First-principles data

PBEsol ΔSCF on r2SCAN+rVV10 geometries predicts that a C atom (in a molecule with no bond to the surface; bonded to 3 H and C) of intact adsorbed HNEtMe on α-cristobalite SiO2(101) with 4.9 single silanols per nm² (coverage 0.61 per nm²) (remark: not checked against measurements; at best metastable, as a reacted form is lower) has a core-level C 1s binding-energy shift (relative to C bonded to 3 H and C in gaseous HNEtMe) of -0.30 eV.
DD-PBE0 on HSE06 geometries predicts that a substitutional bismuth impurity at the hafnium site in baddeleyite-type HfO2 (charge 0, spin 1/2, about C1 symmetry, nucleus: Hf with 7 O at 2.03 to 2.24 Å, 3.93 Å from the atom with the most spin) (remark: this charge is never the stable one; the isotropic part lacks core polarization) has a ¹⁷⁷Hf isotropic hyperfine parameter a_iso of 5.39 MHz and a dipolar ¹⁷⁷Hf hyperfine coupling constant T (A∥ = a_iso + 2T) of 1.14 MHz.
HSE predicts that a substitutional tantalum impurity at the zirconium site next to a substitutional yttrium impurity at the zirconium site in monoclinic ZrO2 in P21/c, no. 14 (charge -1, spin 1/2, about C1 symmetry, nucleus: Y with 7 O at 2.18 to 2.37 Å, part of the defect, 3.34 Å from the atom with the most spin) has a N↑ − N↓ in the atom's Voronoi cell of 0.000 electrons.
RPBE//rev-vdW-DF2 predicts that N2H4* → 2 NH2* on PF3-precovered Rh(111) (3.0 PF3/nm²) (in-plane cell area 1.01 nm²) has a transition-state energy relative to the adsorbed reactant of 0.51 eV, a transition-state energy relative to the separately adsorbed products of 1.64 eV and a transition-state energy relative to that on the clean surface, both referenced to the gas phase of 0.03 eV.
r2SCAN with HSE06 band edges gives a substitutional rhodium impurity at the magnesium site in orthorhombic MgZnO2 in Pmc21, no. 26 (alloy with ordered site occupancies) a zero-phonon line for hole capture in charge state 0 of 1.97 eV, a d_FC (hole capture, initial charge state 0) of 1.03 eV and a classical hole capture barrier (q = 0) of 0.21 eV.
binary-encounter-Bethe (BEB) theory on G0W0 levels//ωB97X-D3(BJ) predicts that gaseous W(CO)2(NO) (name: dicarbonyl(nitrosyl)tungsten) (remark: not checked against measurements) has a σ_max (total electron-impact ionization) of 16.2 Å² and an electron energy at the ionization cross section maximum of 80 eV.
HSE gives Sr on Al's site in wurtzite AlN in P63mc (charge 0, spin 1/2, about Cs symmetry, nucleus: Al with 4 N at 1.86 to 1.93 Å, 1.93 Å from the atom with the most spin) (remark: the isotropic part lacks core polarization) an aluminum-27 A-tensor principal value closest to zero of -17.9 MHz, a principal ²⁷Al hyperfine coupling of second-largest magnitude of -19.9 MHz and a largest-magnitude principal value of the ²⁷Al hyperfine tensor of -20.6 MHz.
r2SCAN+rVV10 predicts that polar orthorhombic (Pca21) ZrO2 with Ga on 12.5% of the cation sites and compensating vacancies on 3.12% of the O sites (clamped to the polar phase's (111) plane at +2% biaxial strain, in its own lowest orientation, one quasi-random Zr28Ga4O62 cell) (remark: the best-oriented polar phase is strongly distorted) has a mean net Bader charge of Ga of 2.00 e, a mean net Bader charge of Zr of 2.68 e and a mean net Bader charge of O of -1.34 e.
r2SCAN+rVV10 with HSE06 band edges gives a substitutional lithium impurity at the aluminum site in cubic Al4Sb3As in P-43m, no. 215 (ordered compound, μ_i set to the pure elements) (remark: not checked against measurements) a midgap formation energy of 0.93 eV and a favoured charge state with the Fermi energy at the middle of the band gap of -2 e.
DD-PBE0 on HSE06 geometries predicts that a substitutional gallium impurity at the tin site next to a substitutional zinc impurity at the tin site in cassiterite (SnO2) (charge -2, spin 1/2, about Cs symmetry, nucleus: Sn with 6 O at 2.01 to 2.09 Å, 4.74 Å from the atom with the most spin) has a N↑ − N↓ in the atom's Voronoi cell of -0.001 electrons.
HSE06 on r2SCAN geometries predicts that a Zn atom (bonded to 5 O; 3.51 Å from the defect) at interstitial H (charge -1; as H on metal; nearest metals Zn at 1.6 Å, In at 1.8 Å, Zn at 2.3 Å, Zn at 3.3 Å and In at 3.4 Å) in amorphous In-Zn-O with In:Zn = 1:2 (remark: such values missed their lab check; a learned potential made the glass; usually not the lowest form at this charge) has a ⁶⁷Zn NMR quadrupolar coupling parameter C_Q of -18.7 MHz.
r2SCAN+rVV10 predicts that the band of the C-H stretch of CH2 bonded to C and Ru (the higher in wavenumber of 2 such; one mode per cell) at the reacting site after the step Pt(MeCp)Me3 → C9H15Pt* + H* (Pt(MeCp)Me3 dissociates at a C-H bond of the ring's methyl) on Ru(0001), with a quarter layer of O in hcp hollows (2×2) (in-plane cell area of 1.0 nm²) (remark: not checked against measurements; the product may have lower forms) has an IR intensity per cell with the field normal to the surface of 0.1 km/mol.
rev-vdW-DF2 gives Pt substituting for one Si atom in the top layer of Si/Ti-terminated Ti5Si3(0001) a vertical position of Pt above the clean surface's outermost atoms of 0.04 Å, an off-site displacement of Pt of 0.04 Å, a distance from the platinum atom to its nearest titanium neighbor of 2.53 Å, a Bader effective charge of Pt of -1.51 e and a maximum host-atom displacement Δr_max of 0.24 Å.
ωB97M-V/SMD//B3LYP-D4 gives the aqueous cleavage of the Ge-Si bond of Ge(OH)F2-SiH3 (a cluster model of SiGe) by HF2⁻ (3 further explicit waters, etchant at 1 mol/L, associative path) (remark: this method missed its lab check; no saddle was found, so a constrained structure stands in for it) a G(TS1) − G(separated reactants) for Ge–F formation at 25 °C of 27.0 kJ mol⁻¹.
HSE06 on r2SCAN+rVV10 geometries predicts that Pca2₁ ZrO2 with 3.12% Be on cation sites, compensated by vacancies on 1.56% of O sites (ε = -2% (biaxial), (111) film, Zr31BeO63 SQS supercell, uniform P reversal along the tetragonal-mediated path) (remark: not checked against measurements) has a polarization switching barrier of 18.2 meV per formula unit.
PW6B95-D3(BJ)//ωB97X-D3(BJ) predicts that the prereaction complex for gas-phase formation of Nb(OH)2F3 and HF from Nb(OH)F4 and H2O by protonolysis (spin multiplicity 1) (remark: not checked against measurements) has a relative enthalpy ΔH at 298 K (isolated reactants taken as zero) of -70.8 kJ mol⁻¹.
r2SCAN on HSE06 geometries gives a substitutional cadmium impurity at the gallium site next to a substitutional germanium impurity at the gallium site in wurtzite GaN (charge +1, spin 1/2, about C1 symmetry, nucleus: Ga with 4 N at 1.93 to 1.95 Å, 1.95 Å from the atom with the most spin, the lower in isotropic coupling's size of 2 such) a nuclear quadrupole coupling constant (NQCC) of gallium-69 of 11.8 MHz and a N↑ − N↓ in the atom's Voronoi cell of -0.005 electrons.
r2SCAN+rVV10 with HSE06 band edges + a hydrogenic model with r2SCAN's band mass predicts that interstitial zinc in rhombohedral Bi2Se3 (under the most favourable growth conditions for the dopant, Δμ_Zn = -0.93 eV relative to the elemental phase) (remark: a lower state may be missing; not checked against measurements) has a ΔE_f(q = +1) with the Fermi energy at the VBM of 0.25 eV and a ΔE_f(q = 0) with the Fermi energy at the VBM of 1.06 eV.
DD-RSH-CAM gives a substitutional iridium impurity at the carbon site in orthorhombic Si2CN4 in Aea2, no. 41 (remark: spin-orbit coupling matters here, and is left out; less sure for a partly filled d or f shell) a donor level (+/0) above E_v of 2.64 eV, a donor level (+/0) below E_c of 4.81 eV, an acceptor level (0/-) above E_v of 3.56 eV, an acceptor level (0/-) below E_c of 3.89 eV, a double acceptor level (-/2-) above E_v of 4.96 eV and a double acceptor level (-/2-) below E_c of 2.50 eV.
rev-vdW-DF2//r2SCAN+rVV10 predicts that the etch step CH3F(g) → CH3 (on 1 O) + F (on 3 Y) (CH3F breaking its C-F bond) on clean bixbyite-type Y2O3(111) (simulation cell of 1.94 nm²) (remark: not checked against measurements) has an energy of adsorption before reaction (negative = favourable) of -0.70 eV and a reaction energy from separated reactants to product of -2.81 eV.
r2SCAN with a full core hole gives an O atom (neighbours In at 2.09 Å (which has 5 O), In at 2.10 Å (6 O), In at 2.16 Å (5 O)) in amorphous In-Ga oxide (In:Ga = 1:1) (defect-free, quenched sample 5, 1 eV broadening, energy scale calibrated to ZnO's measured peak) (remark: not checked against measurements; a learned potential made the glass) an oxygen K-edge photoabsorption cross section at peak 1 of 4 of 1.03 Mb, an O K-edge absorption cross section at the 2nd of 4 peaks of 0.64 Mb, an O K-edge XAS peak height (absolute cross section, 3rd of 4 peaks) of 0.70 Mb and an oxygen K-edge X-ray absorption cross section at peak 4 of 4 of 0.42 Mb.
r²SCAN gives V_P at the P core of the perfect 60° dislocation in cubic InP in F-43m, no. 216 (Burgers vector 1/2⟨110⟩, line along ⟨110⟩, glide plane (111), core structure: glide set, with a 5/7 ring and a single period, one defect per 16.7 Å of line) a distance of the lowest-energy site from the dislocation core centre, charge state +1 of 1.0 Å.
HSE06 ΔSCF on r2SCAN+rVV10 geometries gives a Si atom (bonded to H and 3 Cl, and to O of the surface) of intact adsorbed SiHCl3 on bare MgO(100) (coverage 0.71 per nm²) (remark: not checked against measurements; a bond of the surface opens) a Si 2p3/2 core-level shift relative to Si bonded to H and 3 Cl in gas-phase SiHCl3 of -2.43 eV.
HISS predicts that As vacancy close to the In0.5Ga0.5As(110)/Al2O3 interface (depth 9.1 Å into In0.5Ga0.5As from interface 2 (bottom In0.5Ga0.5As(110)/Al2O3 interface), bonded to 2 Ga and 2 In) (remark: one site in one model; a metastable level in HSE06; the same calculation in HSE06 missed its lab check) has a thermodynamic charge transition level ε(+3/+2) referenced to the In0.5Ga0.5As valence band maximum of 0.18 eV.